First-principles data

Formula	System	Method	Remark	Result
amorphous Si3N4 with 4.3 F and 4.3 NH per nm²	surface N atom (bonded to 3 Si; 3.1 Å below the surface's top heavy atom)	HSE06 ΔSCF on r2SCAN+rVV10 geometries	its lab check passed, but had no case like this; one small patch, and a learned potential made the glass; the surface is metastable, as it has a lower form	N 1s binding energy (referenced to the vacuum level, calibrated to one measured line) 402.22 eV
dehydrated amorphous SiO2 with strained, exposed Si sites and 1.4 free OH/nm²	N atom (in C6H16HfN2; bonded to 2 C and Hf) of reacted Hf(NEtMe)4 (split into C6H16HfN2 (on O and Si) and 2 × C3H8N (on Si)), coverage 0.69 per nm²	HSE06 ΔSCF on r2SCAN+rVV10 geometries	its lab check passed, but had no case like this; one small patch, and a learned potential made the glass; the surface is metastable, as it has a lower form; other products may be lower	E_B(N 1s) (adsorbate-free surface E_vac = 0, calibrated to one experimental line) 403.28 eV
bare Mo(110) surface	N atom (in NH2; bonded to 2 H, and to 2 Mo of the surface) of the adsorbed product of the step NH3 → NH2* + H* (NH3 dissociates at a bond to H), coverage 0.89 per nm²	PBEsol ΔSCF on r2SCAN+rVV10 geometries	the product may have lower forms	BE(N 1s) relative to the Fermi edge with single-line experimental calibration 398.13 eV
AlN(10-10) with one NH2 adsorbed at each top-layer Al site and one H at each top-layer N site	surface N atom (bonded to 3 H and Al; donating an H bond to N, donating an H bond to S; 0.1 Å above the adsorbate-free surface's top heavy atom) beside reacted H2S (split into SH (with no bond to the surface) and H (on N)), coverage 1.08 per nm²	HSE06 ΔSCF on r2SCAN+rVV10 geometries	its lab check passed, but had no case like this; other products may be lower	E_B(N 1s) (adsorbate-free surface E_vac = 0, calibrated to one experimental line) 403.90 eV; ΔBE(N 1s) vs. the substrate peak 2.97 eV